Computed values

Ta₃SiS₆ in P6₃/mcm; r2SCAN meta-GGA; mean atomic volume 18.7 Å3/atom
TlAgHg2Cl6 in C2/c; r2SCAN+rVV10; minimum Hg–Cl interatomic distance 2.35 angstrom; minimum Ag–Cl interatomic distance 2.61 angstrom; minimum Tl–Cl interatomic distance 3.22 angstrom
GeSi₂As₄ in I4̄2m; r2SCAN meta-GGA; As 4p electron count per atom (filled states) 3.5; occupied As 4p band center relative to the valence band maximum -3.60 eV
Na₃AsSe₃ in P2₁3; r2SCAN+rVV10; me* (DOS) 14 m_0; 300 K effective density of conduction-band states NC 1.3e+21 cm⁻³; CB1–CB2 separation 0.00 eV; mh 4.9 m_0; hole DOS mass mdh 12 m_0; NV (300 K) 9.8e+20 cm⁻³
Na2Li3CuO4 in C2/m; r2SCAN meta-GGA; me* (DOS) 2.4 m_0; 300 K effective density of conduction-band states NC 9e+19 cm⁻³; CB1–CB2 separation 2.94 eV; mh 2.7 m_0; hole DOS mass mdh 5.6 m_0; NV (300 K) 3.3e+20 cm⁻³
Sc4InSbO in Cmcm; r2SCAN meta-GGA; principal EFG component Vzz at the In site -2.58 ×10²¹ V/m²; η of the EFG at In 0.14; In quadrupolar coupling magnitude 48.1 MHz; max. NQR freq. (In) 8.01 MHz; principal EFG component Vzz at the Sb site -3.46 ×10²¹ V/m²; η of the EFG at Sb 0.10
CrZrSbO6 in P42nm; r2SCAN+U; me* (DOS) 3.3 m_0; 300 K effective density of conduction-band states NC 1.5e+20 cm⁻³; energy distance to the next-lowest conduction band with the same spin orientation 0.00 eV; mh 16 m_0; hole DOS mass mdh 18 m_0; NV (300 K) 2e+21 cm⁻³
Gd₄BC₂Br₃ in P2₁/m; r2SCAN meta-GGA; volume dependence of the magnetic moment, ∂ln m/∂ln V 0.04; incompressibility K 58.4 GPa
C₈H₁₆Cl₂S₂Se in C2/c; HSE06 hybrid DFT; calculated lowest direct bandgap 3.34 eV; bandgap calculated with spin–orbit coupling (SOC) 3.33 eV
CsIn₂PuBr₆ in P1; r2SCAN+rVV10; mean atomic volume 37.0 Å3/atom
La₃AlCrS₇ in P2₁; r2SCAN meta-GGA; total magnetic moment per atom 0.00 Bohr magnetons per atom
Sc₂GeP in R3̄m; r2SCAN meta-GGA; formation energy -1.19 eV per atom
Rh₂IrZn₅ in I4/mmm; r2SCAN meta-GGA; N(EF) 0.30 per eV per atom
RbNpS₂ in R3̄m; r2SCAN+rVV10; S quadrupolar coupling magnitude 0.311 MHz; max. NQR freq. (S) 0.156 MHz
V₂MoB₄ in Immm; r2SCAN meta-GGA; Mo quadrupolar coupling magnitude 2.45 MHz; max. NQR freq. (Mo) 0.702 MHz
CsLiHgSe₂ in I4̄m2; r2SCAN+rVV10; conduction-band effective mass parallel to the ab plane 0.20 m_0; c-axis electron effective mass 0.19 m_0